Simulation summary

a single Rh adatom at a B step (with a triangular microfacet) of Ag(111) was studied in transition-state theory on PBEsol with r²SCAN+rVV10's prefactor (remark: the same calculation in r2SCAN+rVV10 missed its lab check on barriers; the adatom is metastable, as it's lower once it enters or rearranges the surface; only a scale, as the barrier is under 3 kT), where its terrace site-to-site jump frequency per path at 25 °C equals 4.3e+11 s⁻¹, its terrace site-to-site jump frequency per path at 100 °C equals 5.8e+11 s⁻¹, its terrace site-to-site jump frequency per path at 250 °C equals 8.3e+11 s⁻¹ and its terrace site-to-site jump frequency per path at 400 °C equals 1e+12 s⁻¹.
Within transition-state theory on RPBE with PBEsol's prefactor, a single Mg adatom at an A step (with a square microfacet) of Pt(111) (remark: the same calculation in r2SCAN+rVV10 missed its lab check on barriers) is found to have a terrace site-to-site jump frequency per path at 25 °C of 3.3e+10 s⁻¹ and a terrace site-to-site jump frequency per path at 100 °C of 8.3e+10 s⁻¹.
a single Au adatom at a close-packed step of Nb(110) was studied in transition-state theory on RPBE with PBEsol's prefactor (remark: the same calculation in r2SCAN+rVV10 missed its lab check on barriers; the slab's magnetism may be an artefact), where its terrace site-to-site jump frequency per path at 25 °C equals 4e+06 s⁻¹, its terrace site-to-site jump frequency per path at 100 °C equals 4.7e+07 s⁻¹, its terrace site-to-site jump frequency per path at 250 °C equals 7.8e+08 s⁻¹ and its terrace site-to-site jump frequency per path at 400 °C equals 3.7e+09 s⁻¹.